DFT results

PET-MAD-S 1.6 (machine-learned potential) predicts that CsCl-type ruthenium monosilicide (space group Pm$\bar{3}$m) (-2% uniaxial strain parallel to [110]) has a lowest zone-center optical phonon frequency (negative if imaginary) of 221.2 cm-1.

DFT-PBEsol predicts that orthorhombic perovskite magnesium metagermanate (+0.5% (001) biaxial strain) has a lowest zone-center optical phonon frequency (negative if imaginary) of -57.20 cm-1, an average ε$_∞$ of 4.054 and a polarization-averaged long-wavelength refractive index of 2.014. When unstrained MgGeO3 (phase not stated) is measured, the refractive index is 1.759 (at 589 nm, greatest principal value).

DFT (LDA) predicts that wurtzite CuCl (space group P63mc) (-3% biaxial strain in the (0001) plane) has a lowest zone-center optical phonon frequency (negative if imaginary) of 33.64 cm-1.

PET-OMat-S (machine-learned potential) predicts that Zn2STe (space group P3m1) (-2.25% biaxial strain in the (11-20) plane) has a lowest zone-center optical phonon frequency (negative if imaginary) of 43.15 cm-1.

PET-OMat-S+D3(BJ) (machine-learned potential) gives a sheet of Bi$_4$O$_3$Te$_3$ a lowest zone-center optical phonon frequency (negative if imaginary) of -66.85 cm-1.

MACE-MPA-0 (machine-learned potential) gives KNaGa2Te4 (space group I422) (-1% uniaxial strain along [110]) a lowest zone-center optical phonon frequency (negative if imaginary) of 30.34 cm-1.

PBE+D3(BJ) predicts that HfPtS$_2$Se$_2$ (space group Pm) (applied [010]–[100] shear of +4.5%) has a lowest zone-center optical phonon frequency (negative if imaginary) of 74.34 cm-1.

PET-OMat-S (machine-learned potential) gives ZrMoWTiO$_8$ (space group Pm) (remark: doubtful: it relaxed to a cell whose proportions differ from the given one's by over 8%) a lowest zone-center optical phonon frequency (negative if imaginary) of -80.30 cm-1.

GFN1-xTB (tight binding) gives PtMoSe$_4$ (platinum molybdenum selenide) (space group P2/m) (remark: doubtful: it relaxed to a cell whose proportions differ from the given one's by over 8%) a lowest zone-center optical phonon frequency (negative if imaginary) of 26.54 cm-1.

revPBE predicts that CaF2-type nickel disilicide (-2% uniaxial strain parallel to [001]) has a lowest zone-center optical phonon frequency (negative if imaginary) of 300.0 cm-1.

SevenNet-0+D3(BJ) (machine-learned potential) predicts that Sc2F3Br3 (space group R3) has a lowest zone-center optical phonon frequency (negative if imaginary) of 57.26 cm-1.

PET-OMat-S (machine-learned potential) predicts that Fe3Co5B4 (space group Amm2) has a lowest zone-center optical phonon frequency (negative if imaginary) of 139.0 cm-1.

PET-MAD-S 1.6 (machine-learned potential) predicts that CaCdAsI (space group Pmm2) has a lowest zone-center optical phonon frequency (negative if imaginary) of 29.85 cm-1.

SevenNet-l3i5+D3(BJ) (machine-learned potential) gives BST 50/50 (space group Amm2) (under biaxial strain of +2.4% in the (001) plane, other dimensions fixed) a lowest zone-center optical phonon frequency (negative if imaginary) of -192.7 cm-1.

optB88-vdW gives strontium digallide (space group P6/mmm) a lowest zone-center optical phonon frequency (negative if imaginary) of 67.06 cm-1.

WC gives wurtzite cadmium(II) sulfide (space group P6$_3$mc) a lowest zone-center optical phonon frequency (negative if imaginary) of 41.34 cm-1.

MACE-MPA-0 (machine-learned potential) predicts that a sheet of manganese dibromide has a lowest zone-center optical phonon frequency (negative if imaginary) of 71.04 cm-1.

PET-OMat-S (machine-learned potential) predicts that Mn$_2$Co$_4$GeSb (space group R$\bar{3}$m) has a lowest zone-center optical phonon frequency (negative if imaginary) of 119.9 cm-1.

SevenNet-l3i5 (machine-learned potential) predicts that 4H-zinc(II) sulfide has a lowest zone-center optical phonon frequency (negative if imaginary) of 55.33 cm-1.

DFT-PBE gives K$_2$ClBr (space group R$\bar{3}$m) (under biaxial strain of +2.25% in the (0001) plane, other dimensions fixed) a lowest zone-center optical phonon frequency (negative if imaginary) of 72.04 cm-1.

SevenNet-0 (machine-learned potential) predicts that zirconium orthogermanate (space group P4/nbm) has a lowest zone-center optical phonon frequency (negative if imaginary) of 129.7 cm-1.

DFT-PBEsol gives C$_2$Si (space group P3m1) a lowest zone-center optical phonon frequency (negative if imaginary) of 222.0 cm-1.

DFT (LDA) predicts that cinnabar-type mercury oxide (under biaxial strain of +1.5% in the (0001) plane, other dimensions fixed) has a lowest zone-center optical phonon frequency (negative if imaginary) of 36.89 cm-1.

DFT-PBE predicts that disilicon dinitride oxide (space group Cmc2$_1$) (+1% uniaxial strain parallel to [100]) has a lowest zone-center optical phonon frequency (negative if imaginary) of 179.2 cm-1.

Stillinger-Weber (force field) predicts that Cd$_4$ZnS$_5$ (cadmium zinc sulfide) (space group Imm2) has a lowest zone-center optical phonon frequency (negative if imaginary) of 74.94 cm-1.

DFT-r2SCAN predicts that In$_2$GaAlP$_4$ (indium gallium aluminum phosphide) (space group P$\bar{4}$m2) has a lowest zone-center optical phonon frequency (negative if imaginary) of 65.58 cm-1.

SevenNet-l3i5 (machine-learned potential) gives Ti$_2$TaNb$_2$N$_5$ (titanium tantalum niobium nitride) (space group C2/m) a lowest zone-center optical phonon frequency (negative if imaginary) of 71.24 cm-1.

MACE-MPA-0 (machine-learned potential) predicts that La$_2$GaAlSe$_6$ (lanthanum gallium aluminum selenide) (space group C2/m) (remark: doubtful: it relaxed to a cell whose proportions differ from the given one's by over 8%) has a lowest zone-center optical phonon frequency (negative if imaginary) of -87.40 cm-1.

rVV10 gives GeSn$_2$ZnO$_4$ (space group P4/nmm) a lowest zone-center optical phonon frequency (negative if imaginary) of -110.2 cm-1.

MACE-MPA-0 (machine-learned potential) gives ScTaO4 (space group Pnc2) (-0.8% uniaxial strain along [001]) a lowest zone-center optical phonon frequency (negative if imaginary) of 124.0 cm-1.

PET-OMAD-S (machine-learned potential) predicts that Ba$_2$ZrTiO$_6$ (barium zirconium titanium oxide) (space group P4mm) (under biaxial strain of -3% in the (110) plane, other dimensions fixed) has a lowest zone-center optical phonon frequency (negative if imaginary) of 101.5 cm-1.

SevenNet-0+D3(BJ) (machine-learned potential) predicts that InScAl2O6 (space group P21/c) has a lowest zone-center optical phonon frequency (negative if imaginary) of -58.94 cm-1.